Simulation summary

We ran HLE17 on tetragonal Au₅Ta (110) (#123) (t_film = 8.2 Å) and found that its computed band gap is 0.00 eV.

When tetragonal ordered ScSe₀.₈S₀.₂ (100) (#87) (t_film = 8.5 Å) is calculated with HSE06 hybrid DFT (remark: doubtful: it includes the strain energy of another functional's geometry), the surface energy is 0.77 J/m².

We ran BEEF-vdW on tetragonal Au₂PtMg₃ (#123) (remark: doubtful: it includes the strain energy of another functional's geometry) and found that its energy of formation is -0.65 eV per atom.

We ran r2SCAN meta-GGA on monoclinic In₂TlN₃O₆ (#5) and found that its density is 4.987 g/cm³, its mean distance to the nearest neighbour is 1.634 Å, its lattice constant a is 9.487 Å, its lattice constant b is 5.564 Å, its lattice constant c is 7.218 Å and its β of the conventional cell is 90.53 °.

When a neutral vacant silicon site (10-fold site) in orthorhombic Co₃IrSi₂ (#26) (supercell size: 24 atoms, reference: pure elements) is calculated with DFT (PBEsol), the defect formation energy is 3.54 eV.

When tetragonal ordered In₀.₅Ga₀.₅As (100) (#115) (t_film = 14.5 Å) is calculated with r²SCAN+D3(BJ)-ATM, the electron affinity is 4.13 eV.

When rhombohedral Bi₂HgRb₂Cs₂ (#166) is calculated with PET-MAD-S 1.6 (machine-learned potential), the volume is 55.5 Å³ per atom.

When LiAuP2 (C2/m) is calculated with r2SCAN meta-GGA, the mean electron mass is 0.21 electron masses.